Simulation summary

HSE06 run on InCr(BF4)F2 (space group P1) finished: maximum magnitude of the atomic-sphere moment μ(Cr) = 3.03 μ_B
r2SCAN run on CaMgAgIn (space group F-43m) finished: absorption cross section per particle volume (C_abs/V) for a small sphere immersed in water, 400 to 700 nm = 24 μm²/μm³, absorption cross section per particle volume (C_abs/V) for a small sphere immersed in water, 700 to 1350 nm = 3.6 μm²/μm³
r2SCAN run on Sc4OsCu2Ga (space group R-3m) finished: absorption cross section per particle volume (C_abs/V) for a small sphere immersed in water, 400 to 700 nm = 15 μm²/μm³, absorption cross section per particle volume (C_abs/V) for a small sphere immersed in water, 700 to 1350 nm = 9.9 μm²/μm³
HSE06 run on TiBO3 (space group C2/c) finished: calculated Eg (direct) = 2.74 eV
r2SCAN run on NpPtGa5 (space group P4/mmm) finished: Pt–Ga nearest-neighbor distance = 2.57 angstrom, Ga–Ga nearest-neighbor distance = 2.78 angstrom, Np–Ga nearest-neighbor distance = 2.98 angstrom
r2SCAN+rVV10 shifted to the HSE06 gap run on SeOF2 (space group P2_1) finished: refractive index (589 nm, 35° from c) = 1.81, RI at 589 nm (along b) = 1.84, refractive index at 589 nm for light polarized at 22° to a = 1.84
r2SCAN run on Y2NbIr4Ge3 (space group P-4m2) finished: number of 4s electrons per germanium atom in filled states = 1.3, mean energy of the filled germanium 4s states measured from the Fermi level = -9.85 eV, number of 4p electrons per germanium atom in filled states = 2.9, mean energy of the filled germanium 4p states measured from the Fermi level = -4.18 eV
r2SCAN run on Mn5Ge3B (space group P6_3/mcm) finished: bulk elastic modulus = 136 GPa